First-principles data

According to r2SCAN+rVV10, tetragonal (P42/nmc) Hf0.75Zr0.25O2 with Ca on 6.25% of the cation sites and compensating vacancies on 3.12% of the O sites (stress-free, one quasi-random Hf23Zr7Ca2O62 cell) (remark: this method missed its lab check; the tetragonal cell is distorted, and is tetragonal only on average) has an energy difference from the polar Pca2_1 phase, E − E(Pca2_1) of -15.5 meV per formula unit. According to GGA-PBEsol, antipolar orthorhombic (Pbca) Hf0.25Zr0.75O2 with Al on 12.5% of the cation sites and compensating vacancies on 3.12% of the O sites (stress-free, one quasi-random Zr21Hf7Al4O62 cell) (remark: not checked against measurements; a more distorted form of the stress-free polar phase is lower) has an energy difference from the polar Pca2_1 phase, E − E(Pca2_1) of 4.9 meV per formula unit. At the r2SCAN+rVV10 level, the nonpolar orthorhombic Pbcn polymorph of HfO$_2$ at an Tb cation fraction of 6.25% and a compensating O-vacancy site fraction of 1.56% (zero stress, one Hf$_{30}$Tb$_2$O$_{63}$ special quasirandom structure (SQS)) (remark: not checked against measurements) shows an energy difference from the polar Pca2_1 phase, E − E(Pca2_1) of 88.4 meV per formula unit. At the LDA level, Ba/Ta co-doped tetragonal HfO$_2$ (P42/nmc) with 3.12% Ba and 6.25% Ta on the cation sites (zero stress, one Hf$_{29}$Ta$_2$BaO$_{64}$ special quasirandom structure (SQS)) (remark: the same calculation in r2SCAN+rVV10 missed its lab check; the tetragonal cell is distorted, and is tetragonal only on average) shows an energy difference from the polar Pca2_1 phase, E − E(Pca2_1) of 39.5 meV per formula unit. At the r²SCAN level, tetragonal (P42/nmc) Hf0.5Zr0.5O2 with Tb on 18.8% of the cation sites and compensating vacancies on 4.69% of the O sites (stress-free, one quasi-random Hf13Zr13Tb6O61 cell) (remark: the same calculation in r2SCAN+rVV10 missed its lab check; the polar phase is strongly distorted; a more distorted form of the stress-free polar phase is lower; the tetragonal cell is distorted, and is tetragonal only on average; nearer to cubic than to tetragonal) shows an energy difference from the polar Pca2_1 phase, E − E(Pca2_1) of -71.1 meV per formula unit. At the HSE06 on r2SCAN+rVV10 geometries level, monoclinic (P21/c) HfO2 with Mg on 3.12% of the cation sites and Mo on 3.12% of the cation sites (stress-free, one quasi-random Hf30MgMoO64 cell) (remark: not checked against measurements) shows an energy difference from the polar Pca2_1 phase, E − E(Pca2_1) of -66.2 meV per formula unit.